First-principles data

rutile GeO₂ (P4₂/mnm), defect pair of Ga replacing Ge and Ga replacing Ge, energetically preferred configuration in each charge state | hybrid DFT (HSE06) (remark: the supercell may bias an open shell's anisotropy; not checked against measurements) | slope of the formation energy with tensile biaxial strain in the (001) plane (charge 0) -121 meV/% | slope of the formation energy with tensile strain under uniaxial stress along [100] (charge 0) -33 meV/%
hafnon (HfSiO₄), defect pair of Ti replacing Hf and B replacing Si, energetically preferred configuration in each charge state | hybrid DFT (HSE06) (remark: the pair may not be bound; the supercell may bias an open shell's anisotropy; not checked against measurements) | slope of the formation energy with tensile biaxial strain in the (001) plane (charge -2, Fermi level at the valence band top) 73 meV/% | slope of the formation energy with tensile strain under uniaxial stress along [100] (charge -2, Fermi level at the valence band top, minimum over orientations) 28 meV/% | slope of the formation energy with tensile strain under uniaxial stress along [100] (charge -2, Fermi level at the valence band top, maximum over orientations) 41 meV/%